| Crystal | Case | Functional | Remark | Result |
|---|---|---|---|---|
| PtF3 adsorbed on Si-terminated PtSi(011) (axes b < a < c) precovered with 12.7 Pt per nm² | 1.58 nm² cell | rev-vdW-DF2 | the surface itself rearranges; a bond is so stretched that an adsorbate may be little more than its pieces; the layer rearranges into a lower form than its reference; an adsorbed state may be short-lived; the layer has a lower arrangement that the search missed; the layer is metastable | q_Bader(ads) -1.03 e; adsorption-induced work function shift Δφ 0.58 eV; harmonic ν_max of the adsorbate 550 cm⁻¹ |
| CH3C(CH3)CH3 adsorbed on (112)-oriented, Si-terminated tetragonal WSi2 after prior adsorption of 7.2 N atoms/nm² | surface cell area 1.24 nm² | rev-vdW-DF2 | the surface itself rearranges | q_Bader(ads) -0.58 e; adsorption-induced work function shift Δφ -0.17 eV; harmonic ν_max of the adsorbate 3013 cm⁻¹ |
| SiH2I2 adsorbed on the PF3-precovered Si-terminated CoSi2(111) surface (1.8 PF3/nm²) | surface cell area 1.12 nm² | rev-vdW-DF2 | - | q_Bader(ads) 0.05 e; adsorption-induced work function shift Δφ -0.27 eV; harmonic ν_max of the adsorbate 2187 cm⁻¹ |
| ZrHI3 adsorbed on Al-terminated D023-ZrAl3(110) | - | rev-vdW-DF2 | - | q_Bader(ads) -1.23 e; work function change upon adsorption at one adsorbate per 1.47 nm² 0.10 eV; harmonic ν_max of the adsorbate 1304 cm⁻¹ |
| adsorbed CCHCH2CHCCHC on Pt(111) | - | rev-vdW-DF2 | - | q_Bader(ads) -0.38 e; work function change upon adsorption at one adsorbate per 1.29 nm² -1.01 eV; harmonic ν_max of the adsorbate 3041 cm⁻¹ |
| hexafluoroacetylacetone (enol) adsorbed on bare bixbyite In2O3(111) | molecularly adsorbed at 0.56 per nm² | r2SCAN+rVV10 | - | total Bader charge summed over the adsorbate atoms, net of nuclear charge -0.27 e; change in vacuum level on adsorption 0.35 eV |
| Ni(tmeda)Cl2 adsorbed on Al/Ni-terminated NiAl(110) precovered with 3.0 CH3CH(CH2)CH3 per nm² | 1.64 nm² cell, tmeda: tetramethylethylenediamine | rev-vdW-DF2 | - | q_Bader(ads) -0.60 e; adsorption-induced work function shift Δφ -1.18 eV; harmonic ν_max of the adsorbate 3067 cm⁻¹ |
| C2H4 adsorbed on bare β-Si3N4(0001) | coverage 0.67 per nm², intact | r2SCAN+rVV10 | the surface is metastable, as it has a lower form | total Bader charge summed over the adsorbate atoms, net of nuclear charge -0.25 e; change in vacuum level on adsorption -0.33 eV |
| Sn(NMe2)4 adsorbed on fluorinated bixbyite Y2O3(111), with 3.1 bridging F per nm² | molecularly adsorbed at 0.52 per nm² | r2SCAN+rVV10 | - | total Bader charge summed over the adsorbate atoms, net of nuclear charge -0.09 e; change in vacuum level on adsorption -0.16 eV |
| CHOH adsorbed on the Ru(10-15) surface at an ethylbenzene precoverage of 1.8 nm⁻² | 1.69 nm² cell, PhEt: ethylbenzene | rev-vdW-DF2 | - | q_Bader(ads) -0.36 e; adsorption-induced work function shift Δφ 0.11 eV; harmonic ν_max of the adsorbate 3461 cm⁻¹ |
| Ni(CH2CHCH2)2 adsorbed on the N(CH3)2-precovered Si-terminated NiSi2(111) surface (2.6 N(CH3)2/nm²) | surface cell area 1.15 nm² | rev-vdW-DF2 | - | q_Bader(ads) -1.23 e; adsorption-induced work function shift Δφ -0.20 eV; harmonic ν_max of the adsorbate 3104 cm⁻¹ |
| adsorbed SiH4 on Mo(321) with preadsorbed Cl at 7.2 atoms/nm² | surface cell area 1.11 nm² | rev-vdW-DF2 | an adsorbed state may be short-lived; it may split as it lands | q_Bader(ads) -0.38 e; adsorption-induced work function shift Δφ -0.11 eV; harmonic ν_max of the adsorbate 2146 cm⁻¹ |
| HCOO adsorbed on Rh(111) precovered with 2.5 Me-amd per nm² | 1.57 nm² cell, Me-amd: N,N'-dimethylacetamidinate | rev-vdW-DF2 | - | q_Bader(ads) -0.61 e; adsorption-induced work function shift Δφ 0.01 eV; harmonic ν_max of the adsorbate 2840 cm⁻¹ |
| CoCp2 adsorbed on bare Ir(111) | molecularly adsorbed at 0.98 per nm² | r2SCAN+rVV10 | partly dissociated, with a bond stretched by over 18% | total Bader charge summed over the adsorbate atoms, net of nuclear charge 0.09 e; ΔWF on adsorption -1.62 eV; absolute value of the Hirshfeld magnetic moment on the adsorbate 0.76 μB |
| MoO2Cl2/ZrN(100) adsorption system with a bare substrate | molecularly adsorbed at 0.73 per nm² | r2SCAN+rVV10 | - | total Bader charge summed over the adsorbate atoms, net of nuclear charge -2.00 e; ΔWF on adsorption 1.32 eV |
| AlI_ad on the RhAl(110) facet terminated by both Al and Rh and already bearing Cl adatoms at an areal density of 6.9 nm⁻² | surface cell area 1.01 nm² | rev-vdW-DF2 | an adsorbed state may be short-lived | q_Bader(ads) 1.44 e; adsorption-induced work function shift Δφ 0.17 eV; harmonic ν_max of the adsorbate 371 cm⁻¹ |
| adsorbed AlH(CH3) on CoAl(110) (mixed Al/Co termination, CO precoverage 6.6 nm⁻²) | surface cell area 0.91 nm² | rev-vdW-DF2 | - | q_Bader(ads) 0.74 e; adsorption-induced work function shift Δφ -0.37 eV; harmonic ν_max of the adsorbate 3029 cm⁻¹ |
| MoO2Cl2 adsorbed on Si-terminated Mo3Si(110) precovered with 11.8 O per nm² | 1.35 nm² cell | rev-vdW-DF2 | the surface itself rearranges; the layer rearranges into a higher form than its reference, and a lower one may exist; it may split as it lands; the layer has a lower arrangement that the search missed | q_Bader(ads) -1.56 e; adsorption-induced work function shift Δφ 0.03 eV; harmonic ν_max of the adsorbate 985 cm⁻¹ |
| atomic I adsorbed on Co/Si-terminated CoSi(100) precovered with 5.1 I per nm² | 1.17 nm² cell | rev-vdW-DF2 | the layer rearranges into a higher form than its reference, and a lower one may exist; the search may have missed a lower arrangement of the layer | q_Bader(ads) -0.22 e; adsorption-induced work function shift Δφ -0.11 eV; harmonic ν_max of the adsorbate 124 cm⁻¹ |
| CH3CH(CH3)NCHCH on the Ni/Si-terminated NiSi(010) surface (b < a < c setting) | - | rev-vdW-DF2 | - | q_Bader(ads) -1.30 e; work function change upon adsorption at one adsorbate per 1.16 nm² -0.86 eV; harmonic ν_max of the adsorbate 3042 cm⁻¹ |
| CO adsorbed on bare RuO2(110) | coverage 0.85 per nm², intact | r2SCAN+rVV10 | the slab's magnetism is unchecked; the slab's magnetism is probably much exaggerated | total Bader charge summed over the adsorbate atoms, net of nuclear charge -0.09 e; ΔWF on adsorption 0.20 eV; absolute value of the Hirshfeld magnetic moment on the adsorbate 0.00 μB |
| atomic N adsorbed on hydroxylated α-Al2O3(0001), with 5.1 terminal OH and 5.1 bridging OH per nm² | 0.73 adsorbates per nm² | r2SCAN+rVV10 | at best metastable, as a reacted form is lower in r2SCAN+rVV10 | total Bader charge summed over the adsorbate atoms, net of nuclear charge -0.04 e; change in vacuum level on adsorption -0.01 eV; absolute value of the Hirshfeld magnetic moment on the adsorbate 2.80 μB |
| TiI4 adsorbed on Al-terminated γ-TiAl(110) precovered with 6.6 C2H5 per nm² | surface cell area 1.37 nm² | rev-vdW-DF2 | the surface itself rearranges; the program warned about an electronic state; may include a further rebuilding of the surface | q_Bader(ads) -0.12 e; adsorption-induced work function shift Δφ 0.54 eV; harmonic ν_max of the adsorbate 318 cm⁻¹ |
| pyridine adsorbed on Si(100)-(2×1), with one Br on each dimer atom | coverage 0.85 per nm², intact | r2SCAN+rVV10 | - | total Bader charge summed over the adsorbate atoms, net of nuclear charge 0.01 e; change in vacuum level on adsorption -0.23 eV |